First-principles data

Ga2Y4O in #11; r2SCAN; elongation of the equilibrium crystal habit: 1.07; degree of flatness of the equilibrium particle shape: 1.022; area fraction of the dominant facet family in the Wulff shape: 19 %; Wulff-shape surface energy Σγ_hkl A_hkl/ΣA_hkl: 1.08 J/m^2; formation energy of a 5 nm nanoparticle: -1.119 eV/atom; sphericity Ψ of the equilibrium particle shape: 0.94